We ran PBE+D3(BJ) on the Va(Te) (q = 0) defect (next to 3 Ta) in TaNbTe4 (space group P-6m2, no. 187) (cell size N_atoms = 24) and found that its mean outward relaxation of the nearest neighbours around the defect is -0.224 Å and its largest displacement of a host atom is 0.269 Å.
We ran PBEsol on the (10-10) surface of Cu2GaAlO4 (space group P-3m1) (10.1 Å film) and found that its ionization energy is 5.04 eV.
We ran LDA on CuInPI (space group R3m, no. 160) and found that its volume is 25.4 Å³ per atom.
When CdHg2S3 (space group Cmc2_1, no. 36) is calculated with r2SCAN, the volume is 25.8 Å³ per atom.
When a (11-20)-oriented MgHgS2 surface (space group R3m, no. 160) (film thickness 8.3 Å) is calculated with revPBE (remark: doubtful: it includes the strain energy of another functional's geometry), the surface energy γ is 0.33 J/m2.
When the O(i) (q = 0) defect in In4Sb3As (space group P-43m, no. 215) (32-atom supercell, elemental reference states) is calculated with PBE, the defect formation enthalpy ΔHf is -1.13 eV.
When the (110) surface of rock-salt YN (space group Fm-3m) (8.7 Å film) is calculated with SCAN, the ionization energy is 2.69 eV.
We ran LDA on the Va(Si) (q = 0) defect (next to 2 Nb, 4 Pt and 2 Si) in NbPt2Si3 (space group Pmc2_1, no. 26) (cell size N_atoms = 24) and found that its mean outward relaxation of the nearest neighbours around the defect is 0.007 Å and its largest displacement of a host atom is 0.170 Å.
We ran HSEsol on SnGeO4 (space group Cmmm) and found that its computed energy band gap is 2.74 eV.
When Pb3Sn2Se2S3 (space group C2/m) is calculated with r2SCAN (remark: doubtful: the gap is so narrow that the bands may be inverted), the harmonic mean of the directional hole effective masses is 0.087 m_0.
When calcium sulfate (space group F-43m, no. 216) is calculated with PBEsol, the ΔEf is -2.16 eV per atom. When CaSO4 (β) is measured, the formation enthalpy is -339.21 kcal/mol (single crystal, 298 K).
When the Ga(Sn) defect (site 2 of 3) in Sn3Si7 (space group R3m, no. 160) (1 of 12 replaced) is calculated with PET-OMat-S (machine-learned potential), the ΔE_sub is -0.25 eV.
We ran PBE+U on the Li(i) (q = 0) defect in tetragonal spinel zinc manganite (cell size N_atoms = 28) (remark: not the ground state) and found that its net μ_spin per cell is 33 μB and its maximum local spin moment is 4.139 μB.
We ran PBE on Hf2SnS3Se3 (space group Cm, no. 8) (remark: doubtful: the gap is so narrow that the bands may be inverted) and found that its harmonic mean of the directional hole effective masses is 0.446 m_0.
When Ca6Ge2SO (space group Fm-3m) is calculated with HSEsol, the computed energy band gap is 0.58 eV.
We ran optB86b-vdW on an isolated sheet of W2MoS4Se2 (space group Cm, no. 8) (thickness of 2 layers) and found that its computed minimum direct band gap is 1.571 eV.